compound	case	functional	remark	result
insertion SiCl(CH3)3(g) + SiCl2(g) → CH3SiCl(CH3)SiCl2CH3(g)	-	PW6B95-D3(BJ)//ωB97X-D3(BJ)	-	enthalpy change of the reaction at 298 K -144.1 kJ/mol
gas-phase reaction Ga(OEt) → Ga(OH) + C2H4	-	r2SCAN-D4//PBE0-D3(BJ)	not checked against measurements	reaction enthalpy ΔH_r at T = 298 K 61.0 kJ/mol
gas-phase reaction Ge(OEt)4 → Ge(OH)(OEt)3 + C2H4	-	CCSD(T)//PBE0-D3(BJ)	not checked against measurements	reaction enthalpy ΔH_r at T = 298 K 52.8 kJ/mol
gas-phase reaction Ru3(CO)12 → Ru3(CO)11 + CO	-	rev-vdW-DF2//PBE0-D3(BJ)	the same calculation in ωB97M-V missed its lab check	reaction enthalpy Δ_rH at T = 298 K 145.3 kJ/mol
gas-phase reaction WF6 + Si(NH2)4 → W(NHSi(NH2)3)F5 + HF	second reactant: a molecular model of an amino group; surface modeled: silicon nitride	ωB97M-V//ωB97X-D3(BJ)	not checked against measurements	enthalpy change of the reaction at 298 K 33.7 kJ/mol; Gibbs free energy change for the reaction at 100 °C and 1 bar 31.1 kJ/mol; Gibbs free energy change for the reaction at 200 °C and 1 bar 31.4 kJ/mol; Gibbs free energy change for the reaction at 300 °C and 1 bar 31.7 kJ/mol; Gibbs free energy change for the reaction at 400 °C and 1 bar 32.1 kJ/mol
gas-phase reaction GaCl2(NHEt) → GaHCl2 + HN=CHMe	-	ωB97M-V//PBE0-D3(BJ)	not checked against measurements	reaction enthalpy ΔH_r at T = 298 K 121.5 kJ/mol; Gibbs energy change on reaction at 298 K and 1 bar 74 kJ/mol; Gibbs energy change on reaction at 500 K and 1 bar 40 kJ/mol; Gibbs energy change on reaction at 700 K and 1 bar 6 kJ/mol
gas-phase reaction IrCl(CO)3 → Ir(CO)3 + Cl	-	r2SCAN-D4//PBE0-D3(BJ)	not checked against measurements	reaction enthalpy Δ_rH at T = 298 K 378.4 kJ/mol
gas-phase reaction SiH3N(C(CH3)(NCH3))(CH3) → SiH3N(C(CH3)(N))(CH3) + CH3	-	ωB97M(2)//PBE0-D3(BJ)	not checked against measurements	reaction enthalpy Δ_rH at T = 298 K 333.0 kJ/mol